DFT results

## cubic WIrNi4 in #216
MACE-MPA-0 (machine-learned potential) results
atomic volume: 12.0 Å³/atom

## V8Co3Pd9 in Cm
DFT (PBEsol) results
remark: doubtful
crystallographic density Dx: 9.680 g cm⁻³
mean nearest-neighbour distance: 2.520 Å
a: 9.241 Å
unit-cell parameter b: 8.539 Å
lattice constant c: 7.091 Å
β (conventional cell): 109.0 degrees